Computed values

According to DFT-PBEsol, ordered CaGaAlSe<sub>1.5</sub>S<sub>2.5</sub> [#1] (remark: doubtful: this method may have relaxed the cell to another structure than the given one) has an E<sub>mix</sub> (ref. CaGaAlS<sub>4</sub> and CaGaAlSe<sub>4</sub>, both Cmcm) of -1.500 meV atom⁻¹.